First-principles data

nickel-doped HfO$_{2}$, antipolar orthorhombic phase (Pbca), 6.25% of cation sites doped, 3.12% of oxygen sites vacant as compensation, cell and ions relaxed to zero stress, single Hf$_{30}$Ni$_{2}$O$_{62}$ SQS cell; LDA (remark: not checked against measurements); min(a$_{pc}$, b$_{pc}$, c$_{pc}$) 4.937 Å; intermediate pseudo-cubic cell parameter 5.015 Å; length of the longest pseudocubic cell edge 5.155 Å
gaseous BMe2Br⁻, doublet, anion of: bromodimethylborane; ωB97X-D3(BJ) (remark: the ion is at best metastable); zero-point energy correction 2.078 eV
SiO$_{2}$ in a low-density amorphous state, one Cl2 molecule, at rest in the lowest-energy site of one cell, centered 3.24 Å from the nearest atom of the pristine glass, shortest contact Cl–O 3.18 Å; r2SCAN+rVV10 (remark: the glass is a bond-switching model); highest harmonic vibrational wavenumber of the guest in the rigid glass 550 cm^-1; 2nd highest guest harmonic frequency in the frozen-host approximation 90 cm^-1; 3rd highest harmonic frequency of the guest (host atoms fixed) 60 cm^-1; rigid-host harmonic frequency ω of guest mode 4 (in descending order of frequency) 50 cm^-1; rigid-host harmonic frequency ω of guest mode 5 (in descending order of frequency) 40 cm^-1; rigid-host harmonic frequency ω of guest mode 6 (in descending order of frequency) 30 cm^-1
(10-10)-oriented AlN whose outermost Al atoms each carry one NH$_{2}$ and whose outermost N atoms each carry one H, Mo atom (in ClMoO2; bonded to 2 O and Cl, and to 2 N of the surface) of the adsorbed product of the step N-H* + MoO2Cl2 → N-MoO2Cl* + HCl, coverage = 1.08/nm2; r2SCAN on r2SCAN+rVV10 geometries (remark: the product may have lower forms; less sure, as electrons probably drifted into a level that the hole pulls down); q$_{Bader}$(Mo) with the core hole (hole charge included) 2.17 e; gain in QTAIM electron population of the adsorbate due to the core hole (exaggerates the charge transfer) 0.62
a-InGaZnO$_{4}$ model prepared by cooling at 270 K/ps, H atom (neighbours In at 1.73 Å (which has 5 O); nearest O at 2.43 and 2.68 Å) at an O vacancy holding two H (charge 0; as two H on metals; the missing O was bonded to 1 In, 1 Ga and 2 Zn; nearest metals Ga at 1.9 Å, Zn at 2.1 Å, Zn at 3.1 Å, In at 3.3 Å and In at 3.4 Å); LAK on r2SCAN geometries (remark: such values missed their lab check, which had only other elements; a learned potential made the glass; includes a lasting rearrangement of the glass); ²H quadrupolar coupling constant (C_Q) 0.065 MHz; quadrupole asymmetry parameter η 0.05
CCHCC adsorbed on the Cu(111) surface; RPBE//rev-vdW-DF2 (remark: the same calculation in rev-vdW-DF2 missed its lab check); energy of formation from CH$_{4}$(g) and H$_{2}$(g) 9.21 eV
gas-phase reaction Pb(OiPr)2 → Pb(OH)(OiPr) + propene; ωB97M-V//PBE0-D3(BJ) (remark: not checked against measurements); ΔH‡ (298 K), one step 251.7 kJ/mol; ΔG^‡ for one step at 298 K, 1 bar 252 kJ/mol; ΔG^‡ for one step at 500 K, 1 bar 252 kJ/mol; ΔG^‡ for one step at 700 K, 1 bar 251 kJ/mol
Ge(111) whose top-layer Ge atoms each carry one Cl, etch step (*Ge)2GeCl2 → the surface without it + GeCl2(g) (GeCl2 leaving; once the site has reacted with 1 HCl), surface area of 1.25 nm² per cell; HSE06-D3(BJ)//r2SCAN+rVV10 (remark: not checked against measurements; includes the strain of a crowded layer); E$_{rxn}$ to the adsorbed product state 0.91 eV
Ru(0001), with a full layer of H in fcc hollows, C atom (in C11H24N3Zr, which has no bond to the surface; bonded to 3 H and N; C-N 1.45 Å; one of 5 alike) of reacted ZrCp(NMe2)3 (turned into C11H24N3Zr (with H from the slab, with no bond to the surface)), coverage 0.99 per nm²; RPBE ΔSCF on r2SCAN+rVV10 geometries (remark: its lab check passed, but had no case like this; other products may be lower; the hole is probably overscreened in this small cell; a charge-transfer final state, so the main line may lie higher); C 1s binding energy (referenced to the Fermi level, calibrated to one measured line) 286.58 eV
gaseous SnH3(NiPr2), name: (diisopropylamido)trihydridotin; ωB97M-V without VV10//ωB97X-D3(BJ); permanent dipole moment (PDM) 0.75 D
*CH$_{3}$C(CH)CH$_{3}$ → *CH$_{3}$C(C)CH$_{3}$ + *H over Ir(111); rev-vdW-DF2; d(C–H) at the transition state for the bond being cleaved 1.40 Å; modulus of the imaginary harmonic frequency of the transition structure on a rigid slab 496 cm^-1; net charge on the adsorbate at the saddle point (Bader partitioning) -0.21 e; ΔE$_{ZPE}$‡ for the forward reaction -0.10 eV
diamond cubic silicon, Fe–Al defect pair ($\mathrm{Fe_{i}}$–$\mathrm{Al_{Si}}$), charge 0, spin 3/2, about Cs symmetry, nucleus: Si with 4 Si at 2.32 to 2.39 Å and 1 Fe at 2.50 Å, 2.5 Å from the atom with the most spin; DD-PBE0 on HSE06 geometries; net spin within the atom's Voronoi cell 0.019 electrons